Simulation summary

- O on As's site near the interface of Al2O3 on As-terminated In0.5Ga0.5As(001), 4.4 Å into the In0.5Ga0.5As from interface 1, the upper As-terminated (001) face of In0.5Ga0.5As against Al2O3, at a site bonded to 2 Ga + 2 In: r²SCAN (remark: one site in one model; one charge is only metastable; the same calculation in HSE06 missed its lab check) energy of the +1/0 transition level relative to the valence-band edge of In$_{0.5}$Ga$_{0.5}$As 0.42 eV
- monoclinic Al$_{7}$GaN$_{8}$ (Cm), Pb$_\text{Al}$, chemically ordered alloy, 2a site, 4 N neighbors, mean bond length 1.90 Å: r2SCAN with HSE06 band edges (remark: spin-orbit coupling matters here, and is left out; the host's gap may be too narrow; this method missed its lab check) (+/0) level relative to the valence band maximum 3.32 eV, (+/0) level's depth below the conduction band minimum 1.91 eV, (0/−) level relative to the valence band maximum 3.64 eV, (0/−) level's depth below the conduction band minimum 1.59 eV